Simulation summary

Compound & Space group & System & Method & Strain energy [meV atom⁻¹] & Mean in-plane normal stress in the tension-positive convention [GPa] \\
\hline
BAlAs2 & Pmm2, orthorhombic & +1.5% biaxial strain in the (001) plane & DFT-LDA & 4.177 & 2.508 \\
lead hafnium oxide PbHfO3 & R3m, rhombohedral & -1.5% biaxial strain in the (0001) plane & WC & 5.909 & -4.320 \\